Si(100)(2×1) saturated with one NH<sub>2</sub>/H pair per dimer (all NH<sub>2</sub> on one side of the row), reaction BuSH → SBu* + H* (by S-H scission, opening one of the surface's Si-Si bonds; BuSH = butanethiol), 1.18 nm² cell; r2SCAN+rVV10; length of the new H-Si bond in the product 1.49 Å; length of the new S-Si bond in the product 2.14 Å
otherwise clean Si(001)-2×1 with one Ge atom in the nearest like top site not bonded to the site, reaction GeH3* → GeH2* + H* (decomposition of an adsorbed fragment; the group's H moves to a surface Si atom that is three or more bonds from its site, and its Ge atom bonds to a surface Ge atom that is two bonds from its site) at the two atoms of one dimer (Si-GeH3 and Si-H), 2.36 nm² cell; r2SCAN+rVV10 (remark: a bare dimer is flat rather than buckled in some state); length of the new H-Si bond in the product 1.49 Å; length of the new Ge-Ge bond in the product 2.52 Å
otherwise pristine Si(001)-2×1 surface except for one C atom located just underneath the site, reaction BH2* → BH* + H* (decomposition of an adsorbed fragment; the group's H moves to a surface Si atom that is three or more bonds from its site, and its B atom bonds to a surface Si atom that is two bonds from its site) at the two atoms of one dimer (Si-BH2 and Si-H), 2.36 nm² cell; r2SCAN+rVV10 (remark: the surface rearranged as it relaxed); length of the new H-Si bond in the product 1.49 Å; length of the new B-Si bond in the product 2.03 Å
amorphous SiO<sub>2</sub> with 4.1 OH/nm², reaction C2H2N3* + H2 → triazole + H* at a full inhibitor layer of 1,2,4-triazole (bound by triazole + OH* → C2H2N3* + H2O; 3.4 per nm²), 1.45 nm² cell; r2SCAN+rVV10 (remark: one patch of a glass that a learned potential made; the slab has a lower form); length of the new H-Si bond in the product 1.47 Å